Computed values

Calculations on the reaction Rh(C2H4)2(Cp)* + O* → Rh(C2H4)2* + cyclo[CH(O)CHCHCHCH]* on Rh(111) precovered with 5.1 O per nm² (1.57 nm² cell) with harmonic transition-state theory on rev-vdW-DF2 (remark: this method missed its lab check on clean surfaces' barriers; only an estimate, as no saddle converged; may be too fast, as any rise to the separated fragments isn't counted) yield a common logarithm of the rate constant of the forward reaction in s⁻¹ per site, at 200 °C and unit coverages of -0.9, a common logarithm of the rate constant of the forward reaction in s⁻¹ per site, at 300 °C and unit coverages of 1.6 and a common logarithm of the rate constant of the forward reaction in s⁻¹ per site, at 400 °C and unit coverages of 3.3.

With harmonic transition-state theory on r²SCAN+rVV10//rev-vdW-DF2, we obtain for the reaction Cu(C2H4)* → Cu* + C2H4* on Al/Cu-terminated η2-CuAl(001) (axes b < c < a) (remark: the same calculation in rev-vdW-DF2 missed its lab check on barriers) a log10 of the forward rate constant in s⁻¹ at 200 °C of 3.0, a log10 of the forward rate constant in s⁻¹ at 300 °C of 4.6, a log10 of the forward rate constant in s⁻¹ at 400 °C of 5.7 and a log10(k_rev/s⁻¹) at 300 °C, per site at unit coverages of 6.6.